Task: estimate the RPBE on rescaled PBEsol geometries result for the [11-2]-oriented open step edge on the (111) face of CoSi2 (CaF2-type, no reconstruction, vicinal (375) with 9.4 Å wide terraces ending in a complete Si-Co-Si trilayer, step one trilayer high, 2nd-lowest-energy edge (PBEsol, mid-range μ), stoichiometric, minimum edge CN = 5 on Si) (remark: the same calculation in r2SCAN+rVV10 missed its lab check).
Answer: step formation energy per period 1488 meV and step formation energy per length 225.6 meV/Å